Calculated properties

| crystal | case | theory | remark | length of the new Si-Cl bond in the product [Å] | length of the new Ge-H bond in the product [Å] |
|---|---|---|---|---|---|
| OH/H-terminated Si$_{0.5}$Ge$_{0.5}$(100) (OH on Si and H on Ge in each dimer, alternating sides of the row) | etch step (*Ge)(*GeH)(*Si)Si(OH) + HCl(g) → (*GeH)(*Si)SiCl(OH) + *GeH (HCl breaking the Si-Ge back bond), 1.22 nm² surface cell, reaction at Si breaking its 2.39 Å bond, initial-state bond distances 1.66 Å (O), 2.36 Å (Si), 2.39 Å (Ge) and 2.47 Å (Ge) | r²SCAN+rVV10 | one random arrangement of the alloy | 2.09 | 1.54 |